GGA-PBEsol gives V8Pt [I4/mmm] (remark: without LO-TO splitting) an ω$_{max}$(Γ) of 344 cm^-1.
GGA-PBEsol gives ZnPtSr [#187] (remark: without LO-TO splitting) an ω$_{max}$(Γ) of 202 cm^-1.
MACE-MPA-0 (machine-learned potential) predicts that Sc6RuCo [I4/mmm] (remark: without LO-TO splitting) has an ω$_{max}$(Γ) of 223 cm^-1.
EAM (force field) predicts that Cu$_2$AuPd$_2$ [#12] (remark: without LO-TO splitting) has an ω$_{max}$(Γ) of 199 cm^-1.